Computed values

Within HSE06 hybrid DFT, In on C's site in C [Fd-3m] (charge +1, spin 1, about C3v symmetry, nucleus: C with 4 C at 1.51 to 1.55 Å, 2.27 Å from the atom with the most spin, mean of 3 alike) is found to have an isotropic HFCC for ¹³C of 9.84 MHz, an axial component b of the carbon-13 hyperfine tensor (A∥ = a + 2b) of 2.33 MHz, a net spin within the atom's Voronoi cell of 0.032 electrons, a spin-up minus spin-down s occupation in the atom's PAW sphere of 0.003 electrons and a p contribution to the site's PAW-sphere spin magnetisation of 0.022 electrons. A phosphorus–magnesium defect pair (PC–MgSi) in 4H-carborundum [P63mc] (4H polytype, charge +1, spin 1, on the quasi-cubic site of C and the quasi-cubic site of Si, about Cs symmetry, nucleus: C with 3 Si at 1.85 to 1.89 Å and 1 Mg at 2.11 Å, with the most spin, mean of 2 alike) was studied in HSE06 hybrid DFT, where its isotropic HFCC for ¹³C equals 26.2 MHz, its axial component b of the carbon-13 hyperfine tensor (A∥ = a + 2b) equals 26.4 MHz, its net spin within the atom's Voronoi cell equals 0.565 electrons, its spin-up minus spin-down s occupation in the atom's PAW sphere equals 0.018 electrons and its p contribution to the site's PAW-sphere spin magnetisation equals 0.304 electrons.